Simulation summary

compound, space group, system, functional, remark, result, observed
tetragonal CsNa2Pb2Cl7, No. 139, -, DFT-HSE06, -, theoretical min. direct gap 3.16 eV, -
monoclinic CsTaCl6 (caesium hexachlorotantalate), No. 15, "gap: HSE06, wavelength: 589, thickness: 500", "r2SCAN with independent particles and HSE06's gap, at long wavelengths", -, static refractive index in the independent-particle approximation 1.92; long-wavelength birefringence in the independent-particle approximation 0.011, -
rhombohedral LuOBr (lutetium oxide bromide), No. 166, -, DFT-HSE06, -, theoretical VBM–CBM gap 5.06 eV, -
POBrCl4, Cm, -, DFT-HSE06, -, theoretical VBM–CBM gap 3.89 eV, -
orthorhombic Lu2ThS4, No. 65, -, DFT-r2SCAN, -, D_calc 7.30 g/cm3; signed distance to the hull of all other phases (positive above) 133 meV atom⁻¹; cohesive energy per atom 5.88 eV per atom; density of states at the Fermi level 0.35 per eV per atom, -
orthorhombic Cu2SiSe3, No. 44, -, HSE06 with spin-orbit coupling, -, theoretical VBM–CBM gap 0.49 eV, -
monoclinic Li2MnF4, No. 15, -, r2SCAN+U+rVV10, -, V/N 10.6 Å3/atom, -
rhombohedral CrS (chromous sulfide), No. 160, -, DFT-r2SCAN, -, D_calc 4.13 g/cm3; cohesive energy per atom 4.06 eV per atom; density of states at the Fermi level 0.279 per eV per atom, "CrS (phase not stated): density = 3.97 g/cm³ (powder), cohesive energy = 824 kJ/mol (heats of formation)"
triclinic Li11Mn2Rh4Ir3O20, No. 2, -, r2SCAN+U, the magnetic order is undecided, site magnetic moment (max.) 3.42 μB; volume magnetization μ0M 0.19 T; magnitude of the spin polarisation P at the Fermi energy 97 %; energy gain of the FM state over the most stable alternative spin configuration 1.2 meV per magnetic atom, -
orthorhombic LiNi3O4, No. 65, element: Li, r2SCAN+U, -, energy above hull after full Li removal -3 meV atom⁻¹, -
orthorhombic LiCdF3, No. 62, -, DFT-r2SCAN, -, formation energy per atom -2.69 eV per atom, -
tetragonal CsMnPt2, No. 122, -, DFT-PBE, -, D_calc 8.55 g/cm3; signed distance to the hull of all other phases (positive above) 742 meV atom⁻¹; cohesive energy per atom 3.47 eV per atom; density of states at the Fermi level 0.08 per eV per atom, -
FePa2O6, Immm, -, r2SCAN+U, -, site magnetic moment (max.) 3.63 μB; volume magnetization μ0M 0.00 T; energy gain of the FM state over the most stable alternative spin configuration -2 meV per magnetic atom, -
NiMnO2, R-3m, -, r2SCAN+U, -, compression modulus 185 GPa, -
B20 nickel monosilicide, No. 198, -, DFT-PBE, -, total magnetic moment per atom 0.00 Bohr magnetons per atom, -
monoclinic AlSbOF4, No. 9, -, DFT-HSE06, -, theoretical min. direct gap 5.02 eV, -
monoclinic NaCaSbO4, No. 13, -, DFT-r2SCAN, -, V/N 15.8 Å3/atom, -
CuSi2O5, Ama2, -, r2SCAN+D4, -, formation energy per atom -2.40 eV per atom, -
Li2AgO2, C2/m, -, DFT-HSE06, -, theoretical min. direct gap 2.27 eV; D_calc 4.93 g/cm3, -
hexagonal UHfTa2C4, No. 194, -, DFT-PBE, -, D_calc 13.98 g/cm3; signed distance to the hull of all other phases (positive above) -4 meV atom⁻¹; cohesive energy per atom 8.20 eV per atom; density of states at the Fermi level 0.76 per eV per atom, -
CrTiF5, C2/c, -, r2SCAN+U+rVV10, -, site magnetic moment (max.) 3.07 μB; volume magnetization μ0M 0.00 T; energy gain of the FM state over the most stable alternative spin configuration -2 meV per magnetic atom, "saturation moment per atom = 0.254 μB (spontaneous, extrapolated to 0 K)"
triclinic PtSi2B2P4, No. 1, -, DFT-PBE, -, total magnetic moment per atom 0.00 Bohr magnetons per atom, -
PbLuAgF6, P312, -, DFT-HSE06, -, theoretical min. direct gap 5.32 eV; D_calc 6.17 g/cm3; signed distance to the hull of all other phases (positive above) 43 meV atom⁻¹, -
orthorhombic LiSc2CoC4, No. 71, -, DFT-r2SCAN, -, D_calc 4.01 g/cm3; cohesive energy per atom 5.87 eV per atom; density of states at the Fermi level 0.242 per eV per atom, -